First-principles data

## ZrSe5 (Cmcm)
r2SCAN+D4 results
compression modulus: 28 GPa

## ordered CaTe₀.₇₅S₀.₂₅ (No. 123)
r2SCAN+rVV10 results
compression modulus: 45 GPa

## Ca₃Ga₂O₆ (calcium gallium oxide) (No. 139)
DFT-PBEsol results
compression modulus: 135 GPa

## LiSmS₂ (lithium samarium sulfide) (No. 141)
DFT-r2SCAN results
compression modulus: 54 GPa